| Formula | Symmetry | Theory | Remark | Result |
|---|---|---|---|---|
| B2 LiPd | - | r²SCAN | metallic, and in good metals electrons carry most of the heat | electronic contribution to the thermal conductivity at room temperature (Wiedemann–Franz law) 270 W/(m·K); B/G 2.60; longitudinal acoustic velocity 4.13 km/s; transverse acoustic velocity 2.08 km/s; average elastic wave velocity vm 2.34 km/s; Debye characteristic temperature 296 K; minimum lattice thermal conductivity 0.84 W/(m·K) |
| Fe2Pd8Sn | C2/m, No. 12 | r²SCAN | - | Fe 3d PDOS per atom integrated over occupied states 6.4; Fe 3d-band center vs. EF (occupied states) -3.97 eV; Pd 4d PDOS per atom integrated over occupied states 9.4; Pd 4d-band center vs. EF (occupied states) -2.97 eV; Sn 5s PDOS per atom integrated over occupied states 1.4; Sn 5s-band center vs. EF (occupied states) -8.14 eV |
| NbV2Si6 | C222, No. 21 | r²SCAN | - | volume 13 A^3/atom |
| La3AlSe2 | Immm, No. 71 | r2SCAN+rVV10 | - | Drude plasma frequency 2.33 eV; root-mean-square Fermi velocity 4.25 ×10⁵ m/s; ρλ 40.8 ×10⁻¹⁶ Ω m²; smallest intraband plasma frequency 2.08 eV; largest principal value of ωp 2.44 eV; ρ × λ (best axis) 33.4 ×10⁻¹⁶ Ω m² |
| C12H12Br2CdN4O6 | Fdd2, No. 43 | r2SCAN with spin–orbit coupling | - | valence-band spin splitting 0.00 meV; conduction band spin-splitting energy 0.00 meV |
| Ru5GaGe4 | P4/mmm, No. 123 | r²SCAN | - | mean net atomic charge of Ru from Bader analysis -0.43 e; mean net atomic charge of Ga from Bader analysis 0.56 e; mean net atomic charge of Ge from Bader analysis 0.40 e |
| Mg3In4Sn | C2/m | r²SCAN | - | reflectance at 450 nm 86 %; reflectance at 550 nm 86 %; reflectance at 633 nm 86 %; reflectance at 650 nm 86 % |
| TaCo4Ir | F-43m | r²SCAN | - | bare conduction-electron plasma energy Ep 3.12 eV; lowest plasmon energy ħω_pl 10.70 eV; total solar absorptance of an opaque surface 38 %; T_vis of a 10 nm film 18 %; average interband dielectric loss factor ε″ over the 800–2500 nm band 61 |